r2SCAN on r2SCAN+rVV10 geometries predicts that a surface Ru atom (bonded to 9 Ru, and to N of the adsorbate; level with the adsorbate-free surface's top heavy atom) beside the adsorbed product of the step aniline → NHPh* + H* (aniline dissociates at a bond to H) on pristine Ru(0001) (coverage 0.99 per nm²) (remark: the product may have lower forms) has a ground-state q_Bader(Ru) of 0.18 e and a Bader atomic charge q(Ru) in the core-hole final state, hole charge counted of -0.13 e.